{"formula": "oxidative addition reaction RuH2(PF3)3 + CH3CH2I → RuH2(C2H5)I(PF3)3 in the gas phase", "xc": "ωB97X-D3(BJ)", "Hirshfeld partial charge on the Ru atom of the first reactant [e]": 0.06, "C–I bond length (reacting bond, second reactant) [Å]": 2.13, "second-reactant Mayer bond order for the C–I bond that undergoes reaction": 1.03, "Hirshfeld stockholder charge on the C atom where the second reactant reacts [e]": -0.08}
{"formula": "oxidative addition reaction Ru(CH2CHCH2)2 + NH3 → RuH(CH2CHCH2)2(NH2) in the gas phase", "xc": "ωB97X-D3(BJ)", "Hirshfeld partial charge on the Ru atom of the first reactant [e]": 0.36, "N–H bond length (reacting bond, second reactant) [Å]": 1.01, "second-reactant Mayer bond order for the N–H bond that undergoes reaction": 1.00, "net atomic charge of N in the second reactant from Hirshfeld analysis [e]": -0.33}